DFT results

* PtGaSi (P4/nmm), neutral Si_{Ga}, 24-atom simulation cell: DFT-HSE06 electronic DOS in a window of about ±0.4 eV centered on the Fermi energy 0.249 states/eV per atom
* PdAl2 (Fm-3m), Fe_{Al}, 1 in every 16 substituted: DFT (LDA) electronic DOS in a window of about ±0.4 eV centered on the Fermi energy 0.479 states/eV per atom, electron spin polarization in an energy window around EF -18.58 %, total spin moment ms of the cell 2.192 Bohr magnetons, highest spin moment of any atom 2.505 Bohr magnetons
* Ta2VPd9 (P4/mmm), neutral Pd vacancy (site 2 of 4), 24-atom cell: DFT-r2SCAN (remark: not the ground state; doubtful: the average over energy may be far from the value at the Fermi level itself, and can even change the other way) electronic DOS in a window of about ±0.4 eV centered on the Fermi energy 0.559 states/eV per atom
* Ti2WAl (Fm-3m), neutral V_{W}, 32-atom simulation cell: r2SCAN+SOC (remark: doubtful: the average over energy may be far from the value at the Fermi level itself, and can even change the other way) electronic DOS in a window of about ±0.4 eV centered on the Fermi energy 0.647 states/eV per atom
* RuRh5Pd2 (I4/mmm), neutral V_{Pd}, 32-atom simulation cell: DFT-HSE06 electronic DOS in a window of about ±0.4 eV centered on the Fermi energy 0.975 states/eV per atom
* Nb3In (Pm-3n): DFT-PBEsol electronic DOS in a window of about ±0.4 eV centered on the Fermi energy 1.310 states/eV per atom
* CaRu2BGe2 (P4/mmm), Cu substituting for Ru, 1 in 8: DFT-HSE06 electronic DOS in a window of about ±0.4 eV centered on the Fermi energy 0.249 states/eV per atom
* ordered Ta0.5Nb0.5Au2 (Cmmm): DFT-PBEsol electronic DOS in a window of about ±0.4 eV centered on the Fermi energy 0.338 states/eV per atom, Voigt–Reuss–Hill shear modulus 75.16 GPa, Young's modulus E in the Hill approximation 201.7 GPa, alloy formation enthalpy from the P6/mmm parent compounds NbAu2 and TaAu2 -2.459 meV atom⁻¹, Voigt-Reuss-Hill Poisson ratio ν_VRH 0.342, longitudinal sound speed in the polycrystalline material 4.231 km s⁻¹
* MgMo4Ir5 (P4/mmm), neutral V_{Ir} (site 3 of 3), 40-atom simulation cell: DFT-PBEsol electronic DOS in a window of about ±0.4 eV centered on the Fermi energy 0.676 states/eV per atom
* Ba2Au4Zn3Ga (P-4m2), neutral H interstitial, 30-atom cell: DFT-PBEsol electronic DOS in a window of about ±0.4 eV centered on the Fermi energy 0.446 states/eV per atom
* BaPd2SnSb (P4/nmm), neutral V_{Ba}, 30-atom simulation cell: optB88-vdW electronic DOS in a window of about ±0.4 eV centered on the Fermi energy 0.554 states/eV per atom
* gamma-Ti3O5 (C2/c), N_{O} (site 1 of 3), 1 in every 20 substituted: HSE12 electronic DOS in a window of about ±0.4 eV centered on the Fermi energy 0.170 states/eV per atom